Computed values

Si(100)-(2×1):H with one H per dimer atom, reaction C4H10O3P* + H2 → BuPO3H2 + H* at a full inhibitor layer of butylphosphonic acid (bound by BuPO3H2 + H* → PC4H10O3* + H2; 5.1 per nm²), supercell area 1.18 nm², p_gas = 10 Pa; transition-state theory on ωB97M-V//r²SCAN+rVV10 (remark: r2SCAN+rVV10 missed its lab check on layers' densities and losses; an upper limit; from a constrained structure, not a true saddle; with estimated vibrations); log10 of the net rate per site in s⁻¹ at 150 °C, ignoring competing reactions -30.0; log10 of the net rate per site in s⁻¹ at 250 °C, ignoring competing reactions -23.6; log10 of the net rate per site in s⁻¹ at 350 °C, ignoring competing reactions -19.1; log10 of the net rate per site in s⁻¹ at 450 °C, ignoring competing reactions -15.9
Si0.5Ge0.5(100), with OH on each dimer's Si and H on its Ge, on alternate sides of the row, reaction O-H* + Hf(NMe2)4 → O-Hf(NMe2)3* + HNMe2 (Hf(NMe2)4 = tetrakis(dimethylamido)hafnium), 1.22 nm² cell, gas at 10 Pa; transition-state theory on ωB97M-V//r²SCAN+rVV10 (remark: r2SCAN+rVV10 missed its lab check on sticking probabilities; an upper limit; no saddle was found; one random arrangement of the alloy); log10 of the net rate per site in s⁻¹ at 150 °C, ignoring competing reactions 4.1; log10 of the net rate per site in s⁻¹ at 250 °C, ignoring competing reactions 4.1; log10 of the net rate per site in s⁻¹ at 350 °C, ignoring competing reactions 4.0; log10 of the net rate per site in s⁻¹ at 450 °C, ignoring competing reactions 4.0
W (110), bare, reaction C2H3O2* → C2H3O* + O* at a full inhibitor layer of acetic acid (bound by AcOH → C2H3O2* + ½ H2; 7.4 per nm²), 1.48 nm² surface unit cell; transition-state theory on r²SCAN+rVV10 (remark: this method missed its lab check on layers' densities and losses; faster ways of decomposing weren't searched; the loss may only thin the layer; the product can fall back, so it assumes a further step that takes 1 s; the products may lie far above their lowest places; with estimated vibrations); log10 of the net rate per site in s⁻¹ at 150 °C, ignoring competing reactions -22.9; log10 of the net rate per site in s⁻¹ at 250 °C, ignoring competing reactions -18.5; log10 of the net rate per site in s⁻¹ at 350 °C, ignoring competing reactions -15.6; log10 of the net rate per site in s⁻¹ at 450 °C, ignoring competing reactions -13.5
Cu (111), bare, reaction HfCp(NMe2)3 → Hf(C5H5)(NMe2)2* + NMe2* (HfCp(NMe2)3 = (cyclopentadienyl)tris(dimethylamido)hafnium) at a full inhibitor layer of octylphosphonic acid (bound by OctPO3H2 → PC8H18O3* + ½ H2; 5.4 per nm²), supercell area 1.48 nm², p_gas = 10 Pa; transition-state theory on optB88-vdW//r²SCAN+rVV10 (remark: not checked against measurements; a structure isn't fully relaxed; a surface atom is drawn up, over an unknown barrier; from a constrained structure, not a true saddle; its electronic state is in doubt; the final products' energy is unknown; with estimated vibrations); log10 of the net rate per site in s⁻¹ at 150 °C, ignoring competing reactions -43.9; log10 of the net rate per site in s⁻¹ at 250 °C, ignoring competing reactions -36.6; log10 of the net rate per site in s⁻¹ at 350 °C, ignoring competing reactions -31.6
clean TiN(100), reaction [C2H5S]* + Ru(EtCp)2 → EtCp* + [C2H5S]Ru(EtCp) (Ru(EtCp)2 = bis(ethylcyclopentadienyl)ruthenium) at a full inhibitor layer of ethanethiol (bound by EtSH → C2H5S* + ½ H2; 5.0 per nm²), less one molecule per cell,, supercell area 1.78 nm², p_gas = 10 Pa; transition-state theory on optB88-vdW//r²SCAN+rVV10 (remark: not checked against measurements; from a constrained structure, not a true saddle; with estimated vibrations); log10 of the net rate per site in s⁻¹ at 150 °C, ignoring competing reactions -26.9; log10 of the net rate per site in s⁻¹ at 250 °C, ignoring competing reactions -21.1; log10 of the net rate per site in s⁻¹ at 350 °C, ignoring competing reactions -17.1
OH-terminated amorphous Al2O3 (7.2 OH nm⁻²), reaction [C8H17O3P]H* + MoO2Cl2 → [C8H17O3P]MoO2Cl* + HCl at a full inhibitor layer of octylphosphonic acid (bound by OctPO3H2 → OctPO3H2*; 4.5 per nm²), less one molecule per cell,, supercell area 1.11 nm², p_gas = 10 Pa; transition-state theory on r²SCAN+rVV10 (remark: not checked against measurements; a chelated product may be lower; from a constrained structure, not a true saddle; one patch of a glass that a learned potential made; the products lie above the transition state; the reference layer relaxed to a lower form; the slab has a lower form; with estimated vibrations); log10 of the net rate per site in s⁻¹ at 250 °C, ignoring competing reactions 1.0; log10 of the net rate per site in s⁻¹ at 400 °C, ignoring competing reactions 1.2; log10 of the net rate per site in s⁻¹ at 550 °C, ignoring competing reactions 1.2
methylated amorphous SiO2 with 2.8 Si-CH3/nm² and 1.4 OH/nm² (model of SiOCH), reaction O-H* + Cu(dmap)2 → O-Cu(dmap)* + Hdmap (Cu(dmap)2 = bis(1-dimethylamino-2-propoxo)copper) at a full inhibitor layer of (dimethylamino)trimethylsilane (bound by SiMe3(NMe2) + H* → SiC3H9* + C2H7N; 0.7 per nm²), supercell area 1.45 nm², p_gas = 10 Pa; transition-state theory on r²SCAN+rVV10 (remark: not checked against measurements; one patch of a glass that a learned potential made; the slab may have a lower form; with estimated vibrations); log10 of the net rate per site in s⁻¹ at 150 °C, ignoring competing reactions -4.5; log10 of the net rate per site in s⁻¹ at 250 °C, ignoring competing reactions -2.9; log10 of the net rate per site in s⁻¹ at 350 °C, ignoring competing reactions -1.8
Rh (111), bare, reaction Ru(EtCp)2 → Ru(EtCp)* + EtCp* (Ru(EtCp)2 = bis(ethylcyclopentadienyl)ruthenium) at a full inhibitor layer of (dimethylamino)trimethylsilane (bound by SiMe3(NMe2) → SiC5H14N* + ½ H2; 2.0 per nm²), less one molecule per cell,, supercell area 0.99 nm², p_gas = 10 Pa; transition-state theory on rev-vdW-DF2//r²SCAN+rVV10 (remark: not checked against measurements; crowded by its periodic images; from a constrained structure, not a true saddle; its electronic state is in doubt; r2SCAN+rVV10's magnetism here may be an artefact; with estimated vibrations); log10 of the net rate per site in s⁻¹ at 150 °C, ignoring competing reactions -3.4; log10 of the net rate per site in s⁻¹ at 250 °C, ignoring competing reactions -3.0; log10 of the net rate per site in s⁻¹ at 350 °C, ignoring competing reactions -2.8
amorphous WO3 with 4.1 OH per nm² (a model of tungsten's native oxide), carrying the product of O-H* + Mo(NtBu)2(NMe2)2 → O-Mo(NtBu)2(NMe2)* + HNMe2, reaction Mo(NtBu)2(NMe2)* + H2 → MoH(NtBu)(NHtBu)(NMe2)*, supercell area 1.46 nm², p_gas = 10 Pa; transition-state theory on r²SCAN+rVV10 (remark: not checked against measurements; one patch of a glass that a learned potential made; the precursor's own reaction is doubtful; the product can fall back, so it assumes a further step that takes 1 s; with estimated vibrations); log10 of the net rate per site in s⁻¹ at 150 °C, ignoring competing reactions -16.0; log10 of the net rate per site in s⁻¹ at 250 °C, ignoring competing reactions -12.4; log10 of the net rate per site in s⁻¹ at 350 °C, ignoring competing reactions -10.6; log10 of the net rate per site in s⁻¹ at 450 °C, ignoring competing reactions -10.7
hydroxylated rutile SnO2(110) carrying 4.7 terminal OH per nm² and 4.7 bridging OH per nm², reaction O-H* + MoO2Cl2 → O-MoOCl2(OH)*, supercell area 1.29 nm², p_gas = 10 Pa; transition-state theory on r²SCAN+rVV10 (remark: this method missed its lab check on sticking probabilities; a lower path may exist; other bonds change too; sensitive to the slab's thickness; the product can fall back, so it assumes a further step that takes 1 s; the product is barely a minimum; with estimated vibrations); log10 of the net rate per site in s⁻¹ at 150 °C, ignoring competing reactions -3.2; log10 of the net rate per site in s⁻¹ at 250 °C, ignoring competing reactions -5.2; log10 of the net rate per site in s⁻¹ at 350 °C, ignoring competing reactions -6.5; log10 of the net rate per site in s⁻¹ at 450 °C, ignoring competing reactions -7.4
OH-terminated amorphous HfO2 (6.7 OH nm⁻²), reaction [C3H3N2]H* + Hf(NMe2)4 → [C3H3N2]Hf(NMe2)3* + HNMe2 (Hf(NMe2)4 = tetrakis(dimethylamido)hafnium) at a full inhibitor layer of imidazole (bound by imidazole + OH* → C3H3N2* + H2O; 3.3 per nm²), less one molecule per cell,, supercell area 1.19 nm², p_gas = 10 Pa; transition-state theory on HSE06-D3(BJ)//r²SCAN+rVV10 (remark: not checked against measurements; an unconfirmed saddle; one patch of a glass that a learned potential made; other bonds change too; with estimated vibrations); log10 of the net rate per site in s⁻¹ at 150 °C, ignoring competing reactions 4.1; log10 of the net rate per site in s⁻¹ at 250 °C, ignoring competing reactions 4.1; log10 of the net rate per site in s⁻¹ at 350 °C, ignoring competing reactions 4.0
amorphous MoO3 with an OH density of 4.1 nm⁻², as a model of native Mo oxide, reaction [C2H5O]* + MoO2Cl2 → Cl* + [C2H5O]MoO2Cl at a full inhibitor layer of ethanol (bound by EtOH + OH* → C2H5O* + H2O; 3.4 per nm²), less one molecule per cell,, supercell area 1.46 nm², p_gas = 10 Pa; transition-state theory on ωB97M-V//r²SCAN+rVV10 (remark: not checked against measurements; from a constrained structure, not a true saddle; in the adsorbed product the ligand only bridges to the surface; one patch of a glass that a learned potential made; the constraint may raise the top; the products lie above the transition state; with estimated vibrations); log10 of the net rate per site in s⁻¹ at 250 °C, ignoring competing reactions 3.2; log10 of the net rate per site in s⁻¹ at 400 °C, ignoring competing reactions 3.0; log10 of the net rate per site in s⁻¹ at 550 °C, ignoring competing reactions 2.4
Cu2O(100) with 5.6×10¹⁴ cm⁻² bridging OH (copper native oxide model), reaction O-[C6H11]* + HfCl4 → O-HfCl3* + [C6H11]Cl at a full inhibitor layer of 3-hexyne (bound by hexyne + H* → C6H11*; 2.8 per nm²), supercell area 1.43 nm², p_gas = 10 Pa; transition-state theory on r²SCAN+rVV10 (remark: not checked against measurements; a higher saddle may lie on the way; an unconfirmed saddle; other bonds change too; the separated products may be too high; with estimated vibrations); log10 of the net rate per site in s⁻¹ at 150 °C, ignoring competing reactions -23.2; log10 of the net rate per site in s⁻¹ at 250 °C, ignoring competing reactions -16.4; log10 of the net rate per site in s⁻¹ at 350 °C, ignoring competing reactions -13.4
amorphous Si3N4 with 4.3 NH2 and 4.3 NH per nm², reaction [C5H7O2]* + Ru(PhEt)(Et-chd) → [C5H7O2]Ru(PhEt)* + Et-chd (Ru(PhEt)(Et-chd) = (1-ethyl-1,4-cyclohexadiene)(ethylbenzene)ruthenium) at a full inhibitor layer of acetylacetone (enol) (bound by Hacac + NH2* → C5H7O2* + NH3; 3.4 per nm²), 1.16 nm² cell, gas at 10 Pa; transition-state theory on HSE06-D3(BJ)//r²SCAN+rVV10 (remark: not checked against measurements; crowded by its periodic images; from a constrained structure, not a true saddle; its edge-sharing tetrahedra may be unusually reactive; one patch of a glass that a learned potential made; the products lie above the transition state; the slab has a lower form; with estimated vibrations); log10 of the net rate per site in s⁻¹ at 150 °C, ignoring competing reactions -22.4; log10 of the net rate per site in s⁻¹ at 250 °C, ignoring competing reactions -17.3; log10 of the net rate per site in s⁻¹ at 350 °C, ignoring competing reactions -13.9
amorphous Ta2O5 with 4.7 OH/nm² after Ru(chd)(CO)3 → Ru(chd)(CO)2* + CO, reaction Ru(chd)(CO)2* + H2 → RuH(CO)2(chd·H)* (and then RuC8H10O2 leaves to the gas), supercell area 1.27 nm², p_gas = 10 Pa; transition-state theory on ωB97M-V//r²SCAN+rVV10 (remark: not checked against measurements; a higher saddle may lie on the way; a lower path may exist; an upper limit; one patch of a glass that a learned potential made; the precursor's own reaction is doubtful; the saddle may be that of another motion; the slab has a lower form); log10 of the net rate per site in s⁻¹ at 150 °C, ignoring competing reactions -5.8; log10 of the net rate per site in s⁻¹ at 250 °C, ignoring competing reactions -4.0; log10 of the net rate per site in s⁻¹ at 350 °C, ignoring competing reactions -2.7; log10 of the net rate per site in s⁻¹ at 450 °C, ignoring competing reactions -1.8
OH-terminated amorphous TiO2 (4.1 OH nm⁻²), reaction O-H* + Mo(C6H6)2 → O-Mo(C6H6)(C6H6·H)*, supercell area 1.46 nm², p_gas = 10 Pa; transition-state theory on HSE06-D3(BJ)//r²SCAN+rVV10 (remark: r2SCAN+rVV10 missed its lab check on sticking probabilities; a lower path may exist; a structure isn't fully relaxed; an electron probably moves on adsorption; one patch of a glass that a learned potential made; the adsorbed molecule is an ion; the path was followed in a higher electronic state; the product can fall back, so it assumes a further step that takes 1 s; with estimated vibrations); log10 of the net rate per site in s⁻¹ at 150 °C, ignoring competing reactions -4.4; log10 of the net rate per site in s⁻¹ at 250 °C, ignoring competing reactions -3.2; log10 of the net rate per site in s⁻¹ at 350 °C, ignoring competing reactions -4.6; log10 of the net rate per site in s⁻¹ at 450 °C, ignoring competing reactions -5.7
Ge(100)-(2×1), with one H on each dimer atom, reaction Ge-H* + Hf(NMe2)4 → Ge-Hf(NMe2)3* + HNMe2 (Hf(NMe2)4 = tetrakis(dimethylamido)hafnium), 1.28 nm² cell, gas at 10 Pa; transition-state theory on rev-vdW-DF2//r²SCAN+rVV10 (remark: this method missed its lab check on sticking probabilities); log10 of the net rate per site in s⁻¹ at 150 °C, ignoring competing reactions 1.2; log10 of the net rate per site in s⁻¹ at 250 °C, ignoring competing reactions 0.5; log10 of the net rate per site in s⁻¹ at 350 °C, ignoring competing reactions 0.0; log10 of the net rate per site in s⁻¹ at 450 °C, ignoring competing reactions -0.3
hydroxylated monoclinic ZrO2(-111) facet bearing 4.5 bridging OH groups per square nanometer, reaction MoCl5 → MoCl4* + Cl* at a full inhibitor layer of trimethoxy(propyl)silane (bound by Si(nPr)(OMe)3 + H* → SiC5H13O2* + CH4O; 2.3 per nm²), less one molecule per cell,, supercell area 1.33 nm², p_gas = 10 Pa; transition-state theory on r²SCAN+rVV10 (remark: not checked against measurements; from a constrained structure, not a true saddle; in the adsorbed product the ligand only bridges to the surface; no saddle was found; other bonds change too; with estimated vibrations); log10 of the net rate per site in s⁻¹ at 250 °C, ignoring competing reactions 4.1; log10 of the net rate per site in s⁻¹ at 400 °C, ignoring competing reactions 4.1; log10 of the net rate per site in s⁻¹ at 550 °C, ignoring competing reactions 3.9
clean (001) surface of C54-type TiSi2, reaction Hf(NMe2)4 → C8H23HfN4* + H* (by C-H scission; Hf(NMe2)4 = tetrakis(dimethylamido)hafnium) at a full inhibitor layer of butanethiol (bound by BuSH → C4H9S* + H*; 5.1 per nm²), supercell area 1.57 nm², p_gas = 10 Pa; transition-state theory on rev-vdW-DF2//r²SCAN+rVV10 (remark: not checked against measurements; a higher saddle may lie on the way; a product has no bond to the surface, and might desorb; an unconfirmed saddle; assumes that the H is carried off; the slab has a lower form; with estimated vibrations); log10 of the net rate per site in s⁻¹ at 150 °C, ignoring competing reactions -41.0; log10 of the net rate per site in s⁻¹ at 250 °C, ignoring competing reactions -34.6; log10 of the net rate per site in s⁻¹ at 350 °C, ignoring competing reactions -30.2
OH-terminated wz-CoO(0001), 5.7 bridge-bonded OH per nm², a model for cobalt's native oxide, reaction [C2H5O]* + Hf(NMe2)4 → NMe2* + [C2H5O]Hf(NMe2)3 (Hf(NMe2)4 = tetrakis(dimethylamido)hafnium) at a full inhibitor layer of ethanol (bound by EtOH + OH* → C2H5O* + H2O; 5.7 per nm²), less one molecule per cell,, supercell area 1.40 nm², p_gas = 10 Pa; transition-state theory on r²SCAN+rVV10 (remark: not checked against measurements; from a constrained structure, not a true saddle; in the adsorbed product the ligand only bridges to the surface; other bonds change too; with estimated vibrations); log10 of the net rate per site in s⁻¹ at 150 °C, ignoring competing reactions -7.8; log10 of the net rate per site in s⁻¹ at 250 °C, ignoring competing reactions -7.4; log10 of the net rate per site in s⁻¹ at 350 °C, ignoring competing reactions -7.0
Ru (0001), bare, reaction Ru(tmm)(CO)3 → C7H5O3Ru* + H* (by C-H scission; Ru(tmm)(CO)3 = tricarbonyl(trimethylenemethane)ruthenium) at a full inhibitor layer of 1-octanethiol (bound by OctSH → C8H17S* + ½ H2; 5.7 per nm²), supercell area 1.57 nm², p_gas = 10 Pa; transition-state theory on optB88-vdW//r²SCAN+rVV10 (remark: not checked against measurements; from a constrained structure, not a true saddle; the final products' energy is unknown; the inhibitors move aside, over an unknown barrier; with estimated vibrations); log10 of the net rate per site in s⁻¹ at 150 °C, ignoring competing reactions -63.6; log10 of the net rate per site in s⁻¹ at 250 °C, ignoring competing reactions -51.7; log10 of the net rate per site in s⁻¹ at 350 °C, ignoring competing reactions -43.5
clean NiAl(110), reaction [C4H9S]* + Hf(NMe2)4 → NMe2* + [C4H9S]Hf(NMe2)3 (Hf(NMe2)4 = tetrakis(dimethylamido)hafnium) at a full inhibitor layer of butanethiol (bound by BuSH → C4H9S* + ½ H2; 6.5 per nm²), less one molecule per cell,, supercell area 0.92 nm², p_gas = 10 Pa; transition-state theory on rev-vdW-DF2//r²SCAN+rVV10 (remark: not checked against measurements; a lower path may exist; a surface atom is drawn up, over an unknown barrier; an inhibitor lifts off the surface, over an unknown barrier; from a constrained structure, not a true saddle; the final products' energy is unknown; the reference layer relaxed to a lower form; with estimated vibrations); log10 of the net rate per site in s⁻¹ at 150 °C, ignoring competing reactions -34.5; log10 of the net rate per site in s⁻¹ at 250 °C, ignoring competing reactions -29.2; log10 of the net rate per site in s⁻¹ at 350 °C, ignoring competing reactions -25.6
Co (0001), bare, reaction MoO2Cl2 → MoOCl2* + O* at a full inhibitor layer of butylphosphonic acid (bound by BuPO3H2 → PC4H10O3* + ½ H2; 5.4 per nm²), less one molecule per cell,, supercell area 1.47 nm², p_gas = 10 Pa; transition-state theory on optB88-vdW//r²SCAN+rVV10 (remark: not checked against measurements; from a constrained structure, not a true saddle; the inhibitors move aside, over an unknown barrier; the product can fall back, so it assumes a further step that takes 1 s; the top may be a constrained point on the way into the layer; with estimated vibrations); log10 of the net rate per site in s⁻¹ at 250 °C, ignoring competing reactions -6.7; log10 of the net rate per site in s⁻¹ at 400 °C, ignoring competing reactions -8.2; log10 of the net rate per site in s⁻¹ at 550 °C, ignoring competing reactions -9.1
Mo (110), bare, reaction Hf(MeCp)2Me2 → Hf(MeCp)Me2* + MeCp* (Hf(MeCp)2Me2 = dimethylbis(methylcyclopentadienyl)hafnium), supercell area 1.12 nm², p_gas = 10 Pa; transition-state theory on rev-vdW-DF2//r²SCAN+rVV10 (remark: this method missed its lab check on sticking probabilities; a higher saddle may lie on the way; crowded by its periodic images; the adsorbed molecule has a nearly broken bond; the saddle covers only part of the step; the saddle may be that of another motion; with estimated vibrations); log10 of the net rate per site in s⁻¹ at 150 °C, ignoring competing reactions 4.1; log10 of the net rate per site in s⁻¹ at 250 °C, ignoring competing reactions 4.1; log10 of the net rate per site in s⁻¹ at 350 °C, ignoring competing reactions 4.0; log10 of the net rate per site in s⁻¹ at 450 °C, ignoring competing reactions 4.0